Simulation summary

An In substitutional on Hf adjacent to H at an interstitial site (In_Hf–H_i) in m-HfO2 (net magnetization 1 μB (q = +1), 0 μB (q = 0)) was studied in HSE06 + one-dimensional multiphonon theory (remark: the host also self-traps holes; from an extrapolated curve; such values missed their lab check badly, and real capture can be far faster), where its hole trapping cross-section at 300 K, direct multiphonon mechanism, trap charge 0 before capture equals 3.4e-16 cm², its hole trapping cross-section at 150 K, direct multiphonon mechanism, trap charge 0 before capture equals 5.2e-17 cm², its hole trapping cross-section at 450 K, direct multiphonon mechanism, trap charge 0 before capture equals 8.5e-16 cm², its direct multiphonon rate coefficient for hole capture at T = 300 K into the defect with initial charge q = 0 equals 2.2e-09 cm³/s and its Ea of the hole-capture cross-section σp(T) around 300 K (initial charge state q = 0) equals 0.07 eV.
Within optB88-vdW//rev-vdW-DF2, HCOOH adsorbed on Ru(10-15) precovered with 8.9 O per nm² (1.35 nm² cell) (remark: the same calculation in rev-vdW-DF2 missed its lab check on clean surfaces; the search may have missed a lower arrangement of the layer) is found to have an Ead (negative = bound) of -1.04 eV.
The ligand transfer F* + B(NMe2)3 → NMe2* + BF(NMe2)2, which hands NMe2 to a top La atom (originally bonded to 9 F) on (0001)-oriented LaF3 surface (in-plane supercell area: 1.33 nm2) was studied in rev-vdW-DF2//r2SCAN+rVV10 (remark: not checked against measurements; other bonds change too), where its reaction energy from the separated reactants to the separated products equals 1.23 eV, its reaction energy before product desorption, relative to the separated reactants equals 0.87 eV and its E_des of the gaseous product equals 0.36 eV.
CH2OH(a) → CH2(a) + OH(a), RuAl(110), Al/Ru termination was studied in harmonic transition-state theory on rev-vdW-DF2 (remark: this method missed its lab check on barriers), where its log10(kf/s⁻¹) at 200 °C equals 11.8, its log10(kf/s⁻¹) at 300 °C equals 12.0, its log10(kf/s⁻¹) at 400 °C equals 12.2 and its log10 of the reverse rate constant in s⁻¹ at 300 °C, per site at unit coverages equals 1.7.
Sr/Ge co-substituted wurtzite AlN with cation-site fractions of 8.33% Sr and 8.33% Ge (zero stress, single Al40Sr4Ge4N48 SQS, lowest-energy unconstrained switching path found, 48 f.u. reversed) was studied in r2SCAN meta-GGA (remark: not checked against measurements), where its ferroelectric switching barrier equals 77.4 meV per formula unit.
Within r2SCAN meta-GGA, an unsupported Ø 2.44 nm nanowire with [100] axial orientation, made of IrAl [Pm-3m] (Al52Ir52 per period, 104 atoms in total) (remark: this method missed its lab check on elements' work functions) is found to have a WF of 4.30 eV.
an additional F atom in a-Ta50Si20N30 (in one cell, at the highest saddle of the easiest endless path, with nearby atoms Ta 2.11, Ta 2.17, N 2.31, N 2.37, Ta 2.40, Ta 2.48, Ta 2.65 Å away, without zero-point energy) was studied in PBEsol on rescaled r2SCAN geometries (remark: not checked against measurements; the glass itself settled at a site, which makes this unsure; a most stable site has a host atom moved to another place, and a lower one may have been missed; for H in metallic glasses such barriers are mostly above the measured ones; a learned potential made the glass), where its diffusivity activation energy (Ea) equals 2.16 eV.
gaseous SiMe3(OAc) (name: (acetato)trimethylsilane) was studied in G0W0@ωB97X-D3(BJ)//ωB97X-D3(BJ) (remark: not checked against measurements), where its negative of the energy of occupied level 17 relative to vacuum, counted from the highest, degenerate levels grouped equals 22.2 eV, its negative of the energy of occupied level 18 relative to vacuum, counted from the highest, degenerate levels grouped equals 23.2 eV, its negative of the energy of occupied level 19 relative to vacuum, counted from the highest, degenerate levels grouped equals 24.2 eV, its negative of the energy of occupied level 20 relative to vacuum, counted from the highest, degenerate levels grouped equals 30.8 eV and its negative of the energy of occupied level 21 relative to vacuum, counted from the highest, degenerate levels grouped equals 33.3 eV.
Within HSE06 hybrid DFT, interstitial-type O defect near the boundary of non-crystalline HfO2 on non-crystalline InGaZn4O7 (z = 4.0 Å into a-InGaZn4O7 (z = 0 at interface 2), nearest bonded atoms 1 O at q = +2 and 4 Zn at q = -2) (remark: one site in one model; this method missed its lab check) is found to have an isotropic O-17 hyperfine coupling constant of the atom with the largest spin density, charge state -1 of -43.8 MHz.
AlHCl_ads → AlH_ads + Cl_ads on aluminum-terminated NiAl(100) was studied in RPBE//rev-vdW-DF2 (remark: an earlier saddle may be higher), where its forward barrier Ea,fwd, referenced to the adsorbed reactant equals 0.51 eV.
gaseous Al(CH2Ph)Cl2 (name: (benzyl)dichloroaluminium) was studied in binary-encounter-Bethe (BEB) theory on Hartree-Fock orbitals with an ωB97M-V threshold (remark: this method missed its lab check), where its maximum total EI cross section equals 23.2 Å².
Within harmonic transition-state theory on RPBE//rev-vdW-DF2, the reaction iPr-amd* → CH3CH(CH3)NCCH3* + CH3CH(CH3)N* on Ni/Si-terminated NiSi(010) (axes b < a < c) (iPr-amd: N,N'-diisopropylacetamidinate) (remark: may include a sideways shift of the top layer, which this method favours) is found to have a log10(kf/s⁻¹) at 200 °C of 3.2, a log10(kf/s⁻¹) at 300 °C of 4.8, a log10(kf/s⁻¹) at 400 °C of 6.0 and a log10 of the reverse rate constant in s⁻¹ at 300 °C, per site at unit coverages of -2.9.
The 15 O atoms (those within 4 Å of the defect) at an O vacancy with one H 2.2 Å away (charge -1; as H on metal; the missing O was bonded to 1 In, 1 Ga and 2 Zn; the metals nearest to the vacant site are Ga at 1.7 Å, Zn at 1.8 Å, Zn at 2.3 Å, In at 2.4 Å and Zn at 2.9 Å) in InGaZnO4 quenched into the amorphous state at 3 K ps⁻¹ was studied in r2SCAN meta-GGA (remark: not checked against measurements; a learned potential made the glass; metals trap two of the electrons, and in HSE06 such forms are almost never as stable as charge +1; without the cell's charged background, about 0.2 eV higher per unit of positive charge), where its average defect-induced change in the initial-state O 1s binding energy of the same atoms equals -0.07 eV.
Within DFT (PBEsol), a single Cl atom adsorbed on Ir(110) is found to have a nearest-neighbor Ir distance at the saddle point of the minimum-barrier hop of 2.25 Å, an adatom height at the transition state of the easiest hop, relative to the clean surface's outermost atom of 2.28 Å, a Bader charge at the saddle point of the lowest-barrier hop of -0.38 e and an absolute Hirshfeld spin moment of the adatom at the saddle point of the easiest hop of 0.00 Bohr magnetons.
Intact adsorbed RuCp2 on a-Al2O3 with OH coverage of 7.2 nm⁻² (0.90 nm⁻² coverage) was studied in r2SCAN on r2SCAN+rVV10 geometries (remark: one small patch, and a learned potential made the glass; the surface is metastable, as it has a lower form), where its ΔE_vac (adsorbate-covered minus adsorbate-free surface) equals -0.16 eV.
one adsorbed Pd atom on the bare (110) surface of RuO2 (prior to any reaction with the substrate) was studied in RPBE (remark: the same calculation in r2SCAN+rVV10 missed its lab check; the slab's magnetism may be an artefact), where its energy released on adsorbing a free atom from vacuum (positive if exothermic) equals 1.62 eV.
Within DFT (PBEsol), a single titanium adatom on rhodium (111) subjected to 1.5% in-plane biaxial compression (remark: not checked against measurements) is found to have a lowest-barrier direction's hop activation energy of 0.293 eV.
Within transition-state theory on RPBE with PBEsol's prefactor, a stepped V(110) surface with a single Hf adatom at a close-packed step (remark: the same calculation in r2SCAN+rVV10 missed its lab check on barriers) is found to have an adatom jump rate per path on the terrace at 25 °C of 1e+10 s⁻¹ and an adatom jump rate per path on the terrace at 100 °C of 2.7e+10 s⁻¹.
Within HSE06 hybrid DFT, Ga on As's site next to S on As's site in zinc-blende GaAs [F-43m] (charge +1, spin 1, about Cs symmetry, nucleus: Ga with 1 Ga at 2.39 Å, 2 As at 2.47 Å and 1 S at 2.50 Å, 2.39 Å from the atom with the most spin) (remark: the ground state is unsure; the isotropic part lacks core polarization) is found to have an A_iso(⁶⁹Ga) of -81.4 MHz and a ⁶⁹Ga anisotropic hyperfine parameter b (A∥ = a + 2b) of 2.14 MHz.
Diffusion of interstitial Bi in Ta4N5 [I4/m] was studied in RPBE on r2SCAN geometries (remark: not checked against measurements; a lower path may be missing), where its diffusion barrier along [001] equals 4.53 eV, its upper bound on the migration barrier for three-dimensional diffusion equals 4.78 eV, its dissolution energy of Bi at the rate-limiting saddle point (reference: bulk bismuth) equals 12.22 eV and its activation energy for migration as a true interstitial, with no stop on a host atom's site equals 4.33 eV.
Within HSE06 ΔSCF, a Ga atom (bonded to 4 O at 1.79 to 1.88 Å; 3.1 Å from the defect's centre; 0.3 Å into the amorphous InGaZnO4 from the interface) at an O vacancy with added H (charge +3; 2.1 Å into the amorphous InGaZnO4 from the interface) in a stack of a-Al2O3/a-InGaZnO4 stack (remark: atoms' shifts narrowly missed their lab check; one small model of the interface; includes a wider rearrangement of the stack; an unsure alignment; atoms move off their sites; the passivant doesn't stay bonded at the defect) is found to have a Ga 2p BE shift (reference: mean peak position inside the amorphous InGaZnO4, defect absent) of 0.46 eV.
the gas-phase abstraction Ru(CH2CHCHCH2)(PhEt) + O → Ru(cyclo[C(CHCH3)CHCHCHCHCH])(CH2CHCHCH2) + OH (PhEt: ethylbenzene) was studied in transition-state theory with Eckart tunneling on ωB97M-V//ωB97X-D3(BJ) (ωB97X-V for some structures) (remark: not checked against measurements; in ωB97M-V at 300 °C it's limited by collisions, so only an upper bound; overstated, as the saddle lies below the reactants; the pair may be trapped as a complex), where its decadic logarithm of the reaction rate constant in cm³ per molecule per second at 100 °C in the high-pressure limit equals -9.2, its decadic logarithm of the reaction rate constant in cm³ per molecule per second at 200 °C in the high-pressure limit equals -9.2, its decadic logarithm of the reaction rate constant in cm³ per molecule per second at 300 °C in the high-pressure limit equals -9.2 and its decadic logarithm of the reaction rate constant in cm³ per molecule per second at 400 °C in the high-pressure limit equals -9.1.
the reactant complex of the gas-phase insertion MoBr4 + SiCl2 → Mo(SiBrCl2)Br3 (triplet) was studied in ωB97M-V//ωB97X-D3(BJ) (remark: not checked against measurements), where its 298 K enthalpy referenced to the isolated reactants equals -31.5 kJ/mol.
Within optB88-vdW//rev-vdW-DF2, MoHCp(CO)3 adsorbed on Mo(110) precovered with 11.4 O per nm² (periodic surface cell of 1.75 square nanometres) (remark: the same calculation in rev-vdW-DF2 missed its lab check on clean surfaces; a bond is so stretched that an adsorbate may be little more than its pieces; it may split as it lands; an adsorbed state may be short-lived; the layer has a lower arrangement that the search missed) is found to have a weakening of adsorption relative to the clean surface (positive if weaker) of 2.45 eV.